Computed values

With r²SCAN, we obtain for the (001) surface of Rb4Nb9O16 [Cm] a surface energy γ of 0.17 J/m².
With r²SCAN+rVV10, we obtain for a (0001)-oriented surface of Dy2Mg2NiCuBi4 [R3m] (NM calculation) a surface energy γ of 1.13 J/m².
With r²SCAN, initial state alone, we obtain for orthorhombic Cu2ZnSiS4 (element: S) an average S 2p3/2 binding energy in the initial-state approximation of 161.76 eV and a span of 2p3/2 core-level energies over all sulfur sites without final-state effects of 0.10 eV.
Calculations on NaMn2V2(PO4)3 [C2/c] with r²SCAN+U yield a net spin moment of 0.00 Bohr magnetons per atom.
With r²SCAN, we obtain for a (10-13)-oriented surface of wurtzite AlSb a surface energy γ of 0.69 J/m².
With r²SCAN, we obtain for CoFe3N4 [P-43m] a maximum atomic magnetic moment μ_max of 2.99 Bohr magnetons, a magnetization of 0.17 T, a Fermi-level spin polarization magnitude of 34 % and an energy of the lowest non-ferromagnetic order relative to the ferromagnetic state of -103 meV per magnetic atom.
Calculations on Pb6BiCuTi16O40 [P1] with r²SCANh yield a volume per atom of 13.6 Å3/atom.
Calculations on the (0001) surface of HfZrC [P3m1] with r²SCAN yield a surface energy γ of 1.71 J/m².
With the study of doping limits (r²SCAN, against HSE06's band edges), we obtain for LuAgCu3In3Si4S16 [P-4] a p-type pinning energy relative to the VBM of 1.22 eV, a CBM energy minus n-type Fermi-level pinning energy of 1.27 eV and a lower of the n-type and p-type doping limits of 1.22 eV.
With PBE0, we obtain for O3-NaFeO2 a calculated smallest direct gap of 4.43 eV, a mass density of 4.35 g/cm^3 and an energy above the convex hull of competing phases of 47 meV/atom. In experiments on NaFeO2 (phase not stated), the density is 4.05 g/cm³.
With r²SCAN, we obtain for a (100)-oriented surface of BaCa2Ru2O7 [Cmc21] (remark: on (100), O next to Ca, H to O) a dissociative chemisorption energy of H2O with fragments on neighbouring sites at the r²SCAN level of -1.50 eV.
Calculations on Ag4SnGe3P4H12I8Br4 [P1] with HSE yield a ΔE_f of -0.31 eV atom⁻¹.